With r2SCAN+rVV10, we obtain for ordered Hg$_{0.5}$Zn$_{0.5}$Se (#31) a NN Zn–Se separation of 2.43 Å and a NN Hg–Se separation of 2.64 Å.

Calculations on ZrSrTeO$_{6}$ (#149) with r2SCAN meta-GGA yield a maximum TSM electromechanical coupling k² of 0.8 %, a maximum e$_{31}$,f of a clamped film of 0.32 C/m2 and a maximum energy harvesting figure of merit of 0.97 GPa.

With r2SCAN meta-GGA, we obtain for CaGe (Cmcm) an upper limit of the phonon spectrum of 226 cm⁻¹, a mean phonon frequency of 153 cm⁻¹, an equivalent Debye temperature for the first phonon frequency moment of 293 K, a width of the widest forbidden frequency range between phonon bands of 6 cm⁻¹, a zero-point energy correction of 28.5 meV per atom and a c$_{v}$ at 298 K of 0.422 kJ/(kg K).

With r2SCAN meta-GGA, we obtain for SnB4S7 (Pmn21) an E$_{f}$ of -0.48 eV atom⁻¹.